DFT results

| compound | space group | case | method | electron affinity [eV] |
|---|---|---|---|---|
| Al6P2As3Sb | Cm | (010) surface, 6.1 Å film | SCAN | 4.40 |